{"formula": "Mo/Mo(110), single adatom at a close-packed step with alternating Mo and Ti edge atoms", "xc": "DFT (PBEsol)", "remark": "the same calculation in r2SCAN+rVV10 missed its lab check on metal adatoms; the adatom is metastable, as it's lower once it enters or rearranges the surface; the added element's arrangement is assumed", "adsorption energy at the base of the step, with respect to an isolated atom (negative means binding) [eV]": -6.662}